a free-standing (0001) film of 7 cation layers cut from α (corundum, R-3c) Al2O3, indexed on a 4.8 × 4.8 × 13.0 Å cell, 2×2 cell, bare, doped with 1 In for Al per 78 Å² cell, dopants in the second cation layer by one-shot HSE06 on r²SCAN+rVV10 orbitals and geometries (remark: the same calculation in r2SCAN+rVV10 missed its lab check) -> In segregation energy from the middle of the slab, negative values favourable -0.167 eV per In
bare In0.5Ga0.5As(110) surface, O atom (bonded to O, and to As of the surface) of intact adsorbed O3, coverage 0.69 per nm² by PBEsol ΔSCF on r²SCAN+rVV10 geometries (remark: its lab check passed, but had no case like this; the alloy is an ordered stand-in; at best metastable, as a reacted form is lower; less sure, as electrons probably drifted into a level that the hole pulls down) -> O 1s core ionization energy (relative to the vacuum level of the surface with no adsorbate, calibrated using one experimental peak) 536.66 eV
GaN (gallium(III) nitride), gallium-site vacancy complexed with a substitutional beryllium impurity at the gallium site, net spin 2 μB at charge -2 and 1 μB at charge -3 by r²SCAN (remark: the pair isn't bound at some charges; other motions may carry the capture; the carrier moves to other atoms on the way, and a lower barrier may exist; such barriers missed their lab check, and real ones can be far lower) -> Marcus barrier height for hole trapping at the defect with charge -3 0.98 eV
TaC [Fm-3m], Fe migration by the vacancy mechanism, on Ta's site, paired with a vacancy of Ta, rich limits set by the pure elements or spontaneous vacancies, ignoring other compounds by r²SCAN (remark: this method missed its lab check; diffusion in real samples may be far faster) -> Ea for diffusion, equilibrium cv, Ta-rich 7.11 eV, Ea for diffusion, equilibrium cv, C-rich 6.48 eV
wurtzite beryllia [No. 186], substitutional gadolinium impurity at the beryllium site by r²SCAN with HSE06 band edges (remark: the host's gap may be too narrow; the carriers may be the host's own; this method missed its lab check; 4f levels left out) -> (+/0) defect level above the top of the valence band 7.81 eV, (+/0) defect level below the bottom of the conduction band 1.76 eV
Al(dmap)Cl2 adsorbed on Al/Cu-terminated η2-CuAl(001) (axes b < c < a), dmap: 1-dimethylamino-2-propoxide by detailed balance with unit sticking on r²SCAN+rVV10//rev-vdW-DF2 (remark: the same calculation in rev-vdW-DF2 missed its lab check on binding energies) -> common logarithm of the desorption rate coefficient k_des in s⁻¹ at 200 °C -4.3, common logarithm of the desorption rate coefficient k_des in s⁻¹ at 300 °C -0.4, common logarithm of the desorption rate coefficient k_des in s⁻¹ at 400 °C 2.3
surface step H2* + Cl* → HCl* + H* on the mixed Co/Si-terminated CoSi(100) surface carrying 8.5 preadsorbed Cl per nm², 1.17 nm² cell by RPBE//rev-vdW-DF2 (remark: the surface itself rearranges; the barrier may be too high, as the path starts above the reactants' lowest state) -> reverse barrier height, Eb,rev, from products at infinite separation on the surface 1.89 eV
3C-SiC [F-43m], Al on C's site, charge +1, 2 unpaired electrons by HSE06 (partly with r²SCAN force constants) + T-matrix (remark: not checked against measurements; the defect's scattering is probably a little low; a charged defect's resonance can depend on the cell's size; leaves out scattering by the defect's spin or reorientation; rough, as its electronic state depends on the k-points) -> lowest resonant phonon-scattering frequency, sharp or broad, from the scattering phase shifts 4.8 THz